Computed values

At the r²SCAN level, vanadium ruthenium carbide (V2Ru2C) (P63/mmc) shows a shear modulus of 76 GPa and a Young's modulus of 209 GPa. According to r²SCAN, lanthanum osmium boride (LaOs4B4) (P42/n) has a formation energy of -0.44 eV/atom. According to r2SCAN+rVV10, calcite-type vanadium(III) borate has a formation energy of -2.69 eV/atom. At the G0W0@r2SCAN level, actinium(III) fluoride (P63/mmc) shows a calculated excess of the least direct gap over the band gap by G0W0, before the exciton of 0.00 eV. At the r²SCAN level, yttrium iron cobalt antimonide (Y6Fe9Co4Sb) (I4/mcm) (remark: the magnetic order is undecided) shows a largest atomic moment of 2.76 μB, a magnetisation of 0.00 T, a size of the spin polarisation at Fermi level of 0.0 % and a lead of parallel spins over the best other order of -3 meV per magnetic atom. At the HSEsol level, potassium gold sulfide (KAu3S2) (P63mc) shows a calculated band gap of 2.87 eV. At the r2SCAN+U level, radium chromium niobium oxide (Ra2CrNbO6) (Fm-3m) shows a net magnetic moment of 0.00 μB/atom. At the r²SCAN level, intermetallic Mn2FePt (Immm) shows a formation energy of -0.32 eV/atom. At the r²SCAN level, BaThO3 (Imma) shows a density of 7.56 g/cm³, an energy above competing phases of 16 meV/atom and a cohesive energy of 6.92 eV/atom. When BaThO3 (cubic perovskite, Pm-3m) is measured, the density is 7.63 g/cm³ (theoretical density). At the r²SCAN level, potassium telluride (K3Te7) (C2/m) shows a volume of 39.7 Å³/atom. According to GGA-PBE, Gd2Mg2PdAg3 (Pn-3m) has a largest atomic moment of 7.01 μB, a magnetisation of 0.00 T, a size of the spin polarisation at Fermi level of 0.0 % and a lead of parallel spins over the best other order of -5 meV per magnetic atom. According to r²SCAN, Ti8InPb (P4/m) has a formation energy of -0.12 eV/atom.